Computed values

| compound | functional | remark | thermochemical threshold at 0 K [eV] |
|---|---|---|---|
| O-loss channel forming RuF₃⁻ in DEA to gaseous RuOF₃ | B2GP-PLYP-D3(BJ)//ωB97X-D3(BJ) | not checked against measurements | 1.25 |